Simulation summary

PBEsol run on InGaN2 [Cm], +3% uniaxial strain along [001], other dimensions held finished: mean distance to the nearest neighbour = 2.015 Å, shortest distance from N to its first shell of neighbours = 1.941 Å, longest distance from N to its first shell of neighbours = 2.200 Å
PBEsol run on SnGeSi2O8 [Cmm2], -2% biaxial strain in the (001) plane finished: mean electron mass = 0.33 electron masses
PBE+U run on monoclinic Rb2AgFe3F12 (rubidium silver iron fluoride) [C2/m, No. 12] finished: largest spin moment on one atom = 4.420 μB
PET-OMat-S (machine-learned potential) run on tetragonal NaBiTe2 (sodium bismuth telluride) [P4/mmm, No. 123] finished: volume = 32.2 Å³ per atom
PBE run on monoclinic Al8C3Si3 [Cm, No. 8], biaxial ε_∥ = +1%, (001) plane finished: longest distance from C to its first shell of neighbours = 2.176 Å, strain normal to the (001) plane = -0.621 %
rev-vdW-DF2 run on monoclinic Li2As3 (lithium arsenide) [C2/m, No. 12] (remark: doubtful: it includes the strain energy of another functional's geometry) finished: energy of formation = -0.25 eV per atom
PBEsol run on trigonal AsNY2 [P3m1, No. 156] finished: mean electron mass = 0.30 electron masses
vdW-DF-C09 run on hexagonal MoSe2Te2W [P-6m2, No. 187] finished: energy of formation = -0.37 eV per atom